According to r²SCAN, the bound B–vacancy pair, with the vacancy on the Pt site, in PtAl2 [#225] (B in 8-fold Al coordination) (remark: rough, from a coarse k-mesh) has a trace of the relaxation volume tensor of -12.5 Å3.

At the HISS level, a Si dangling bond (backed by three Si, a centre of the Pb family) near the interface of SiO2/Si(001) (model 3) (0.9 Å into the Si from interface 1, total charge 0, reaction: Si-H + NH3 → Si-NH2 + H2) (remark: one path at one site in one model; not checked against measurements) shows an ETS − EIS of 1.45 eV, an Ea,rev of 1.23 eV and a reaction energy, ΔE of 0.22 eV.

According to r2SCAN on r2SCAN+rVV10 geometries, an m-ZrO2 (-111) slab in vacuum (P21/c, 6 cation layers) (bare film, 1 Zr replaced by Y with 1 H at interstitial sites per 44 Å², dopants in the first cation layer) (remark: the same calculation in r2SCAN+rVV10 missed its lab check) has an Y seg. energy vs. mid-slab position (favourable when negative) of -1.586 eV per Y.

At the r2SCAN ΔSCF on r2SCAN+rVV10 geometries level, a Hf atom (in C7H12HfNO; bonded to O, N and 5 C, and to 3 O of the surface) of the adsorbed product of the step O-Hf(C5H5)(NMe2)2* + H2O → O-Hf(C5H5)(NMe2)(OH)* + HNMe2 (earlier: HfCp(NMe2)3 binds at O-H and loses NMe2 as HNMe2) on hydroxyl-covered hexagonal La2O3(0001) bearing 10.0 OH groups per square nanometer (adsorption density 0.83 nm⁻²) (remark: not checked against measurements; one of several forms of this termination; the surface is metastable, as it has a lower form; the product may have lower forms; less sure for a transition metal in a compound) shows an initial-state part of the Hf 4f7/2 shift (relative to Hf bonded to 3 N and 5 C in gaseous HfCp(NMe2)3) of 0.05 eV.

At the r²SCAN level, Ga on Al's site next to Mg on Al's site in alpha-Al2O3 [R-3c] (charge -1, atom: Ga with 6 O at 1.87 to 2.10 Å, part of the defect) shows a net Bader charge on Ga in the ground state of 1.98 e.

At the LAK on r2SCAN geometries level, an In atom (bonded to 5 O at 2.06 to 2.24 Å) (the higher in coupling of 2 such) in amorphous In-Zn oxide (In:Zn = 2:1) (defect-free, quenched sample 8) (remark: such values missed their lab check, which had only other elements; a learned potential made the glass) shows a C_Q(¹¹⁵In) of 96 MHz.

According to r²SCAN, a Ga atom (bonded to 5 O; to 4 O without the defect; 2.39 Å from the defect) at interstitial H (charge +1; as a hydroxyl; nearest metals Ga at 2.4 Å, Ga at 2.4 Å, Ga at 2.8 Å, Zn at 2.9 Å and Ga at 3.0 Å) in non-crystalline Ga-Zn oxide of metal composition Ga:Zn = 5:1 (remark: not checked against measurements; a learned potential made the glass; without the cell's charged background, about 0.2 eV higher per unit of positive charge; with the core hole its sign may differ) has a Ga 1s BE shift (initial state only) vs. mean Ga BE of the defect-free film of 0.33 eV and a Ga 1s BE shift (initial state only, same atom, defective minus pristine) of 0.52 eV.

According to HSE06-D3(BJ)//r2SCAN+rVV10 with a ωB97M-V cluster correction, the etch step (*O)3Si(NH2) + HCl(g) → (*O)3SiCl + NH3(g) (HCl replacing NH2) on α-cristobalite SiO2(101) at 4.9 NH2/nm² (supercell cross-section 1.63 nm²) (remark: r2SCAN+rVV10 missed its lab check on barriers; a higher saddle may lie on the way; a lower path may exist; a proton is already shared or passed in the adsorbed state; the saddle covers only a later part of the step; the surface is metastable, as it has a lower form) has a reaction barrier measured from the adsorbed initial state of 1.10 eV.

At the DD-RSH-CAM level, interstitial W in Ga7AlAs8 [#216] (atomically ordered alloy) (remark: a lower state may be missing; spin-orbit coupling matters here, and is left out; less sure for a partly filled d or f shell; a charge may not be stable; this method missed its lab check) shows an ε(3+/2+) − Ev of 0.04 eV and an Ec − ε(3+/2+) of 1.67 eV.

According to r2SCAN ΔSCF on r2SCAN+rVV10 geometries, an N atom (in C4H12HfN2; bonded to 2 C and Hf; accepting an H bond from O) of the adsorbed product of the step O-H* + O-Hf(NMe2)3* → (O)2Hf(NMe2)2* + HNMe2 (earlier: Hf(NMe2)4 binds at O-H and loses NMe2 as HNMe2) on hydroxylated m-ZrO2(-111) at a bridging OH coverage of 4.5 nm⁻² (adsorption density 0.75 nm⁻²) (remark: its lab check passed, but had no case like this; the product may have lower forms) has a N 1s core-level binding energy (CLBE, from the surface's pre-adsorption vacuum level, aligned to one measured peak) of 402.34 eV.

According to r2SCAN+rVV10, the etch step (*Ge)2(*GeH)Ge(OH) + H2O(g) + NH3(g) → (*Ge)(*GeH)Ge(OH)2 + *GeH + NH3(g) (H2O breaking the Ge-Ge back bond, with NH3 as the proton's relay) on Ge(100)-2×1 with the dangling bond of every dimer atom saturated by one H (supercell cross-section 1.28 nm²) (remark: not checked against measurements) has a total binding energy of the two coadsorbed reactants relative to the free molecules and surface (negative if bound) of -1.09 eV, a reaction energy from separated reactants to separated products of 0.36 eV, a reaction energy before product desorption (relative to isolated reactants) of -0.05 eV and a desorption energy of the gas-phase product of 0.41 eV.

According to PW6B95-D3(BJ)//ωB97X-D3(BJ), the product complex of the gas-phase ligand exchange Zr(CH3)2F2 + Al(CH3)3 → Zr(CH3)3F + Al(CH3)2F (singlet) (remark: not checked against measurements) has a H_rel (298 K, separated reactants as zero) of -106.1 kJ mol⁻¹.

At the HSE06 on HSE06+D3(BJ) geometries level, an O atom (bonded to 3 Hf at 1.97 to 2.07 Å; 2.5 Å from the defect's centre; 6.5 Å into the amorphous HfO2 from the other interface) at an O vacancy (charge 0; 5.1 Å into the amorphous HfO2 from the interface) in a stack of a-HfO2 on monolayer MoS2 (remark: one small model of the interface) shows a ground-state intrinsic atomic orbital (IAO) charge on the oxygen atom of -0.71 e.

At the harmonic transition-state theory on optB88-vdW//rev-vdW-DF2 level, the reaction Rh(Me-amd)(CO)2* → Rh(Me-amd)(CO)* + CO* on Rh(111) precovered with 10.2 H per nm² (1.57 nm² cell, Me-amd: N,N'-dimethylacetamidinate) (remark: the same calculation in rev-vdW-DF2 missed its lab check on clean surfaces' barriers; may be too fast, as any rise to the separated fragments isn't counted) shows a log10(reaction probability per collision from the gas) at 300 °C, site blocking by the layer ignored of 0.0.

According to r²SCAN, an O atom (bonded to 1 In, 1 Ga and 2 Zn; to 1 In and 2 Zn without the defect; 3.51 Å from the defect) at an O vacancy holding two H (charge +2; as one H on metal and a hydroxyl; the missing O was bonded to 1 Ga and 3 Zn; nearest metals Zn at 1.9 Å, Zn at 2.0 Å, Zn at 2.3 Å, Ga at 3.1 Å and Zn at 3.4 Å) in amorphous multicomponent oxide with In, Ga and Zn cations in a mole ratio of 2:1:3 (remark: not checked against measurements; a learned potential made the glass; without the cell's charged background, about 0.2 eV higher per unit of positive charge; with the core hole its sign may differ) has an O 1s BE shift (initial state only) vs. mean O BE of the defect-free film of 0.28 eV and an O 1s BE shift (initial state only, same atom, defective minus pristine) of 0.72 eV.

According to B3LYP-D4/C-PCM, the second transition state in the aqueous cleavage of the Si-H bond of SiH2(GeH3)-H (a cluster model of SiGe) by OH⁻ with N(CH3)4⁺ (3 further explicit waters, etchant at 1 mol/L, its parts already together, associative path; at this point: Si-H breaks) has a Si–H_LG distance (LG: leaving group) of 2.484 Å and an absolute value of the imaginary frequency of 128 cm^-1.